hexagonal Na₃P (sodium phosphide) in P6₃cm, no. 185 by HSEsol → net magnetization 0.00 μB/atom
hexagonal Ba₃TiTe₅ in P6₃/mcm, no. 193 by DFT-PBE → ΔH_f -1.37 eV/atom
rhombohedral ScCuGe in R3m, no. 160, no spin by DFT-r2SCAN → density 5.99 g cm⁻³, atomisation energy per atom 4.54 eV/atom, N(E_F) 0.22 per eV per atom
orthorhombic Na₂S·5H₂O in Cmcm, no. 63 by r2SCAN+rVV10 → density 1.66 g cm⁻³, formation energy with respect to competing phases -10 meV atom⁻¹, atomisation energy per atom 3.52 eV/atom; vs experimental value: density = 1.58 g/cm³
orthorhombic CuMoCl₄ in Cmcm, no. 63 by r2SCAN+U+rVV10 → density 3.87 g cm⁻³, formation energy with respect to competing phases 57 meV atom⁻¹
tetragonal CoNi₃Be₄ in P4/mmm, no. 123 by DFT-PBE → net magnetization 0.00 μB/atom
hexagonal U₃Pt₂AuGa₃ in P-62m, no. 189 by DFT-r2SCAN → largest site-resolved magnetic moment 2.28 Bohr magnetons, spontaneous magnetization 0.49 T, modulus of the electron spin polarization P(E_F) 53 %, E(lowest non-FM order) − E(FM) 16 meV per magnetic atom
ScV2B4C in P63/mmc, no spin by DFT-r2SCAN → atomic volume 8.8 Å^3/atom